Computed values

crystal	symmetry	system	method	remark	result
cubic strontium disilicide	-	(111) biaxial strain, ε∥ = -4.5%, ε⊥ = 0	DFT-PBEsol	without LO-TO splitting	highest optical phonon frequency at Γ 493 cm^-1
BaO6PbZr2	P4/mmm, tetragonal	+0.5% (001) biaxial strain	HSE06@PBE	-	calculated Eg^dir 4.896 eV
AlHf2N3Ti2	P-3m1, trigonal	+0.75% (0001) biaxial strain	DFT-PBEsol	-	out-of-plane strain normal to (0001) -0.495 %
IP2SrTa	Ima2, orthorhombic	-	DFT-PBE	-	N(E) within ~0.2 eV of EF 0.272 states/eV per atom
tetragonal silver mercuric iodide	-	+2.4% (001) biaxial strain	DFT-PBEsol	doubtful	orientationally averaged electronic relative permittivity εr,∞ 6.000; mean long-wavelength refractive index 2.449
CuFeO7P2	C2, monoclinic	-	DFT-PBEsol	-	formation energy per atom -1.8 eV/atom
I2OSr2	Ibam, orthorhombic	+1% (100) biaxial strain	DFT-PBE	-	longest Sr–X distance (X = first-shell neighbor) 2.402 angstrom; out-of-plane strain normal to (100) -1.724 %
Cd2S3Sr	Cmmm, orthorhombic	-	LAK	doubtful: it includes the strain energy of another functional's geometry	formation energy per atom -1.1 eV/atom
Co3Ge2Nb3Si	P-62m, hexagonal	-	DFT-PBEsol	-	cell volume per atom 14 Å3/atom
Co3PtSi4	R3, rhombohedral	-	DFT (r2SCAN)	doubtful: it includes the strain energy of another functional's geometry	formation energy per atom -0.4 eV/atom
HgTe4Zn3	Amm2, orthorhombic	uniaxial strain ε = -1% along [010]	DFT-PBEsol	-	lattice constant a 4.370 angstrom; lattice constant b 8.655 angstrom; lattice parameter c 12.44 angstrom; crystallographic density Dx 6.403 g/cm³; average nearest-neighbor distance 2.648 angstrom; minimum first-shell distance around Hg 2.771 angstrom
AlIn3O6	R3, rhombohedral	(10-10) biaxial strain, ε∥ = +2%, ε⊥ = 0	DFT-PBE	-	calculated band gap 1.7 eV
MgPb2Te4Zn	Pm, monoclinic	pressure: 3 GPa	RPBE	-	calculated band gap 0.0 eV
SrPbHf2Se6	Amm2	-	MACE-MPA-0 (machine-learned potential)	without LO-TO splitting	highest optical phonon frequency at Γ 218 cm^-1
GeSi2	Cm	+1.6% uniaxial strain along [010], other dimensions held	DFT-PBEsol	doubtful: the gap is so narrow that the bands may be inverted	hole effective mass (harmonic mean over directions) 0.240 mₑ
Ni4PdZr	F-43m, cubic	-	DFT-PBE	-	N(E) within ~0.2 eV of EF 1.049 states/eV per atom